First-principles data

H-containing Si vacancy near the interface of HfO₂ on (001) Si, 3.1 Å into the Si from interface 1, the upper (001) face of Si against HfO2 | TASK (remark: one site in one model; a metastable level in HSE06; the passivant doesn't stay bonded at the defect; includes a wider rearrangement of the stack; the defect moves or rebonds away from this site; its depth differs with its charge; the same calculation in HSE06 missed its lab check) | +1/0 CTL with respect to the VBM of Si: 0.16 eV
interstitial H atom close to the interface between SiO₂ and Si(001) (model no. 2), 1.2 Å into the Si from interface 1, bonded to 2 Si at charge +1, bonded to 1 O at charge -1 | HISS (remark: one site in one model; the H stays a proton, with its electrons on the stack's own atoms; the same calculation in HSE06 missed its lab check) | 0/-1 CTL with respect to the VBM of Si: 1.18 eV
Si vacancy near the interface of HfO₂/SiO₂ on (110)-oriented Si, 4.4 Å into the Si from interface 4, the lower (110) face of Si against SiO2, at a site bonded to 4 Si | TASK (remark: one site in one model; the same calculation in HSE06 missed its lab check) | -1/-2 CTL with respect to the VBM of Si: 0.85 eV
O-vacancy center plus extra F in the near-interface region of the Si₄O₅N₂/Si(001) structure, 4.7 Å into the amorphous Si4O5N2 from interface 1 | TASK (remark: one site in one model; one charge is only metastable; its depth differs with its charge; the same calculation in HSE06 missed its lab check) | 0/-1 CTL with respect to the VBM of Si: 1.56 eV
an N vacancy near the interface of Si3N4 on Si(001), 2.1 Å into the amorphous Si3N4 from interface 1 | r²SCAN (remark: one site in one model; one charge is only metastable; the defect moves or rebonds away from this site; the same calculation in HSE06 missed its lab check) | +1/0 CTL with respect to the VBM of Si: 1.40 eV | +1/-1 CTL with respect to the VBM of Si: 1.19 eV
Si2N2O on Si(001), Si dangling bond (backed by three Si, a centre of the Pb family) with N in place of the Si near the interface, 0.9 Å into the Si from interface 1 | r²SCAN (remark: one site in one model; one charge is only metastable; a nearby site is lower; a lower state of another sort isn't counted; the same calculation in HSE06 missed its lab check) | +1/0 CTL with respect to the VBM of Si: -0.40 eV
interstitial H near the interfaces of ZrO₂ on an interfacial SiO₂ layer on Si(001), 1.4 Å into the amorphous ZrO2 from interface 3, the second interface of SiO2 with ZrO2, bonded to 1 O at charge +1, bonded to 2 Zr at charge -1 | HSE (remark: one site in one model; one charge is only metastable; the H stays a proton, with its electrons on the stack's own atoms; not converged with the cell's size; this method missed its lab check) | 0/-1 CTL with respect to the VBM of Si: -0.33 eV | Ec − E(0/-1), Si: 1.45 eV | ε(0/-1) − E_VBM, a-ZrO₂: 2.95 eV | EC − Et (0/-1, a-ZrO₂): 2.12 eV | ε(0/-1) − E_VBM, a-SiO₂: 3.52 eV | EC − Et (0/-1, a-SiO₂): 3.95 eV